Nb4Zr3N7 in Cm, monoclinic, neutral point defect V_N (site 7 of 7), 42-atom cell, μ_i = μ_i(pure element)
functional: PET-OMAD-S (machine-learned potential)
ΔE_f: 2.30 eV

AlIr2HfSr in I-4m2, tetragonal, (100)-oriented surface, thickness t = 4.2 Å
functional: HLE17
work function: 3.57 eV

NiIr in I41/amd, tetragonal, (001)-oriented surface, thickness t = 5.6 Å
functional: MS-B86bl
DOS near E_F (about ±0.2 eV): 1.518 states/eV per atom

AuK2Br5 in C2/m, monoclinic
functional: vdW-DF-cx
remark: doubtful
harmonic average of the effective mass of holes over crystal directions: 0.393 m_e

GaInCdO4 in Cm, monoclinic, point defect F_O (next to 2 Cd, 1 Ga and 1 In), 1 of 16 replaced
functional: r²SCAN
substitutional energy: -0.60 eV

VTiGe in I4/mmm, tetragonal
functional: GGA-PBEsol
remark: without LO-TO splitting
highest-frequency Γ mode without LO–TO splitting: 326 1/cm

CaZnO2 in P3121, (10-10) surface, 6.3 Å film
functional: HISS
computed VBM–CBM gap: 4.38 eV

Pd2InSb in P-6m2
functional: GGA-PBEsol
DOS near E_F (about ±0.4 eV): 0.470 states/eV per atom

Fe2Cd25S27 in Imm2, orthorhombic, dopants on nearby sites
functional: PET-OMat-S (machine-learned potential)
pair interaction energy E_int (negative values indicate attraction): -0.254 eV

In4Sr2Ba3 in P-3m1, trigonal, (10-11)-oriented surface, thickness t = 4.6 Å
functional: GGA-PBEsol
remark: doubtful: the average over energy may be far from the value at the Fermi level itself, and can even change the other way
DOS near E_F (about ±0.2 eV): 0.939 states/eV per atom

MoNb5Ti2 in I4/mmm, tetragonal
functional: HSE06
DOS near E_F (about ±0.2 eV): 1.196 states/eV per atom

Ta4Rh3 in P6/mmm, neutral O interstitial, 28-atom cell, Ta-rich
functional: r²SCAN+D3(BJ)-ATM
remark: doubtful: it includes the strain energy of another functional's geometry
ΔE_f: -2.88 eV

InPd2Zr3 in P4/mmm, tetragonal, point defect Ag_In, 1 of 4 replaced
functional: HISS
remark: doubtful: it relaxed to a cell whose proportions differ from the given one's by over 8%
DOS near E_F (about ±0.4 eV): 0.703 states/eV per atom

Ca4GeS5 in I4, tetragonal
functional: HSE06
50th-percentile optical transition energy: 6.419 eV

Hf2C in R-3m, rhombohedral, (11-20)-oriented surface, thickness t = 8.1 Å
functional: mBEEF
computed VBM–CBM gap: 0.00 eV

MgCs2Br4 in I4/mmm, tetragonal
functional: PET-MAD-S 1.6 (machine-learned potential)
lowest Γ-point phonon frequency excluding acoustic modes (imaginary reported as negative): 41.91 1/cm